Simulation summary

crystal  system  functional  remark  standard Gibbs energy change (ΔG°, 25 °C) [kJ mol⁻¹]
aqueous conversion of [Ce(HO2)2(H2O)5]⁺ (distorted tricapped trigonal prismatic, doublet, ligand bound by 2 O and 2 OH, protonated at coordinated O ×2) to [Ce(HO2)2(H2O)4]⁺ (square antiprismatic, doublet, ligand bound by 2 O and 2 OH, protonated at coordinated O ×2)  balanced by liquid water; ligand, in any protonation state: peroxide  PBE0-D3(BJ)/SMD//B3LYP-D4 with no outer waters  not checked against measurements  -13.6
the aqueous conversion of [Co(C2H7NO)(OH)(H2O)3]⁺ (octahedral, quartet, ligand bound by 1 alcohol OH and 1 amine N, protonated at coordinated alcohol O) to [Co(C2H7NO)(OH)(H2O)2]⁺ (trigonal bipyramidal, quartet, ligand bound by 1 alcohol OH and 1 amine N, protonated at coordinated alcohol O)  balanced by liquid water; ligand, in any protonation state: ethanolamine  LC-ωPBE-D3(BJ)/SMD//B3LYP-D4 with no outer waters  not checked against measurements  -6.3
aqueous conversion of [ZrF2(OH)2(H2O)2] (distorted octahedral, singlet) to [ZrF2(OH)2(H2O)3] (pentagonal bipyramidal, singlet)  balanced with H2O(l)  ωB97M-V/SMD//B3LYP-D4 with no outer waters  not checked against measurements  24.1
aqueous conversion of [Zr(H3SiO4)2(OH)2(H2O)3] (pentagonal bipyramidal, singlet, ligand bound by 2 O, protonated at O ×6) to [Zr(H3SiO4)2(OH)2(H2O)2] (octahedral, singlet, ligand bound by 2 O, protonated at O ×6)  balanced by liquid water; ligand, in any protonation state: silicate  PBE0-D3(BJ)/SMD//B3LYP-D4 with no outer waters  not checked against measurements  -24.4